First-principles data

Task: estimate the r2SCAN + spin-orbit coupling result for SnB2S4 [Cccm].
Answer: intrinsic σ/τ at 900 K 0.00014 ×10¹⁸ per Ω m s